Simulation summary

NiV2MoO9 (C2/m) by r²SCAN+U+rVV10, for its lowest face => surface formation energy per unit area 0.17 J/m^2, surface ionization energy 8.92 eV
Co<sub>3</sub>YB<sub>2</sub> (P6/mmm) by DFT (r2SCAN) => calculated density 7.40 g/cm3, formation energy with respect to competing phases 34 meV per atom, crystal binding energy relative to isolated atoms 5.52 eV per atom, electronic density of states at the Fermi level N(E<sub>F</sub>) 0.32 per eV per atom